Calculated properties

According to optB88-vdW//r²SCAN+rVV10, 1,2,4-triazole adsorbed on clean TiN (100) facet (slab cell with a surface area of 1.16 nm²) (remark: not checked against measurements) has a molecular adsorption energy (negative if bound) of -1.11 eV.